Calculated properties

compound  case  functional  remark  result
the gas-phase dissociation SiHBr⁺ → SiH + Br⁺  -  ωB97M-V//ωB97X-D3(BJ)  not checked against measurements  dissociation energy at 0 K 6.45 eV
bond scission of adsorbed RuH2 that gives RuH* and H* on ruthenium (0001)  -  optB88-vdW//rev-vdW-DF2  this method puts whole depositions too far uphill  reaction energy (each species adsorbed separately) -0.11 eV
an adlayer of RhCp on Rh(111)  1.57 nm² cell  optB88-vdW//rev-vdW-DF2  not checked against measurements; lies above a mixture of thinner and denser layers in rev-vdW-DF2  mean formation energy per adsorbate (1.3 per nm², against Rh(s), CH4(g) and H2(g)) 5.03 eV; mean formation energy per adsorbate (5.1 per nm², against Rh(s), CH4(g) and H2(g)) 5.67 eV
(110) face of bare tungsten  ordered monolayer of the phosphonic acid C10H6F17O3P (R-PO(OH)2 → RPO3H* + ½ H2, R = 1H,1H,2H,2H-perfluorodecyl), 3.54 molecules/nm², 1 per cell  BEEF-vdW on rev-vdW-DF2 geometries  this kind of calculation missed its lab check; such changes were mostly too negative  change in work function on coating -0.04 eV